DFT results

ordered In0.25Al0.75N(001) surface [#8], terminated by In over N, from the bulk band edges by DFT (r2SCAN) => conduction band minimum below the vacuum level 1.93 eV
CaV0.375Sn0.625O3 [#62], random-alloy phase by r²SCAN+U => mean V–O NN distance 1.96 Å, mean Sn–O NN distance 2.05 Å
ordered Mg0.5Cd0.5SiP2(101) surface [#82], terminated by a half layer of P over Cd, from the bulk band edges by DFT (r2SCAN) => conduction band minimum below the vacuum level 3.58 eV
Au1 Cr1 S2(01-12) surface [#166], terminated by S over AuCr by DFT (r2SCAN) => sphere-integrated magnetisation of the outermost chromium atoms 2.73 μB